Calculated properties

compound & symmetry & case & functional & remark & theoretical band-gap energy [eV] & experimental value \\
\hline
Ba2SrAg & R3m & - & HISS & - & 0.0 & - \\
Mg₂CdZn₂Se₅(100) surface & #44 & 8.2 Å thick film & HSE06 & - & 3.0 & - \\
MgCdPt₄Ga₂ & #65 & - & LDA & - & 0.0 & - \\
Cu₂ZnIn₂Se₅ & #8 & - & PBEsol & - & 0.0 & - \\
V2ZnHg3Ga2 & Fmmm & - & r2SCAN+SOC & - & 0.0 & - \\
Tl₂HfSe₃ & #11 & - & LDA & - & 0.6 & - \\
Ti2Nb2C3 & C2/m & (001) surface, 5.3 Å film & HSE06 & - & 0.0 & - \\
L12 PtNi₃(311) surface & #221 & 4.3 Å thick film & HISS & - & 0.0 & - \\
Li₂HCl(112̄0) surface & #166 & 11.6 Å thick film & HSE06@PBE & - & 4.6 & - \\
Ca₆Cu₂Au & #162 & - & PBEsol & - & 0.0 & - \\
YCoSi(100) surface & #129 & 5.9 Å thick film & r2SCAN & - & 0.0 & - \\
Ag6ZnGa5 & C2/m & - & HSE06 & - & 0.0 & - \\
Fr2NaAgS2 & C2/m & - & DD-PBE0 & - & 3.1 & - \\
Ca₂Sc₂Sb₂P(100) surface & #139 & 9.7 Å thick film & r2SCAN+SOC & - & 0.0 & - \\
Mg₂ZrIr₃(010) surface & #65 & 20.1 Å thick film & HSE06 & - & 0.0 & - \\
HfTa₂Se₆ & #12 & - & HSE06+D3(BJ) & - & 0.0 & - \\
Sr2Ir & Fm-3m & (110) surface, 10.1 Å film & HSE06 & - & 0.0 & - \\
MnCoNiSe₃ & #11 & - & HSE06 & doubtful & 0.0 & - \\
KMg2Cd2As3 & R-3m & (11-20) surface, 11.0 Å film & HSE06 & - & 1.3 & - \\
BeCdSSe & P3m1 & (11-20) surface, 5.7 Å film & HISS & - & 3.4 & - \\
MgZrSb & #129 & - & r2SCAN+rVV10 & - & 0.0 & - \\
Sc₂Mn₂CoAl & #12 & - & PBEsol & - & 0.0 & - \\
Cr₄AuGeC₂ & #187 & - & r2SCAN & - & 0.0 & - \\
KPbF2Br & Cmcm & - & HISS & - & 5.6 & - \\
Pd₆Zn₂B(111) surface & #225 & 18.3 Å thick film & PBEsol & - & 0.0 & - \\
Au₄Cu(110) surface & #139 & 8.1 Å thick film & r2SCAN & - & 0.0 & - \\
Cd₂Zn₃S₃Se₂(112̄0) surface & #160 & 8.0 Å thick film & HSEsol & - & 2.7 & - \\
FeB-type ZrGe(001) surface & - & 8.1 Å thick film & HSEsol & - & 0.0 & bulk ZrGe (Pnma): band gap 0 eV (metallic, no gap) \\
Ti₃W₂Zn(110) surface & #123 & 6.7 Å thick film & HSE06 & - & 0.0 & - \\
In₃Al₂P₃As₂(100) surface & #44 & 6.1 Å thick film & sX-LDA & - & 0.6 & - \\
SrSnS₂(010) surface & #8 & 5.9 Å thick film & GW (G₀W₀@PBE) & - & 3.2 & - \\
V₃CoNi₂Si₃ & #156 & - & HSE06 & - & 0.0 & - \\